Simulation summary

Compound & Space group & System & Theory & Computed direct gap Eg,dir [eV] & experimental value \\
\hline
ordered Mg0.4Zn0.6O & Cm, No. 8 & +1.5% shear strain between [010] and [001] & PBEsol & 1.489 & Mg0.4Zn0.6O (alloy, wurtzite, P63mc): optical gap 4.35 eV (film, 298 K, approximate, excitonic absorption edge, barrier layers, optical transmittance) \\